First-principles data

Crystal; Symmetry; System; Method; Remark; Ionization energy [eV]
(100) CdZn4S5 surface; Imm2; slab thickness = 7.7 Å; HSE06; -; 6.75
Ni2Ge3O8; C2/m; (110) surface, 14.6 Å film; r2SCAN+rVV10; -; 6.62
RhClI2; -; Te dopant on an I site (TeI) in a sheet, 1 of 16 replaced; N12; doubtful; 5.36
(010) In3GaN2As2 surface; Cm; slab thickness = 5.7 Å; HSE06; -; 5.52
CuB2C8N8; -; P substituting for N (site 1 of 3) in a sheet, 1 in 8; HSE12; doubtful; 7.83
(11-20) In2Al2P3As surface; P3m1; slab thickness = 10.1 Å; GGA-PBEsol; -; 5.44
hafnon (hafnium silicate); -; (110) face, slab thickness = 7.0 Å; GGA-PBEsol; -; 7.87
uranium trioxide (UO3); P212121; (100) face, slab thickness = 13.0 Å; N12; -; 6.88
AcAt3; -; slab cut parallel to the (0001) plane, around 12 angstroms thick, outermost astatine swapped out for chlorine; r²SCAN; -; 5.11
(11-20) RbPtO6I surface; P312; slab thickness = 7.8 Å; r²SCAN; -; 6.32
In2Ga2BAs5; Cm; (010) surface, 5.9 Å film; HSEsol; -; 5.41
Sc3Ga2N5; Immm; (010) surface, 4.4 Å film; LDA; -; 4.49
(100) InGa4As5 surface; I-4m2; slab thickness = 6.1 Å; HSE06; -; 5.28
Mo2SSeTe2; -; neutral vacant Te site (VTe) (site 2 of 2) in a sheet, 36 atoms/cell; GGA-PBEsol; doubtful; 5.25
CaO4Cl2; -; two-dimensional crystal; optB88-vdW; -; 5.20
(010) HgZnSe2 surface; Cm; slab thickness = 8.3 Å; r2SCAN+rVV10; -; 5.77
(110) Fr2KAlCl6 surface; Fm-3m; slab thickness = 11.2 Å; HSE06; -; 7.17
BaTeS3; Pnma; (001) surface, 5.5 Å film; SG4; -; 4.69
Hf3Zr2S4Se6; Cm; two-dimensional crystal, 2-layer-thick film; rVV10; -; 5.89
(11-20) CuPt-ordered Ga2PAs surface; -; slab thickness = 7.8 Å; GGA-PBEsol; -; 5.15
(11-20) ZnMoN2 surface; P63/mmc; slab thickness = 5.8 Å; r²SCAN; -; 4.03
RbVBr3; P63/mmc; (10-10) surface, 12.7 Å film; HSE06; -; 4.67
(010) β-boron oxide surface; Cmc21; slab thickness = 6.9 Å; HSE06; -; 9.17
Al2GeO5; Cmcm; (001) surface, 9.4 Å film; SCAN; -; 8.55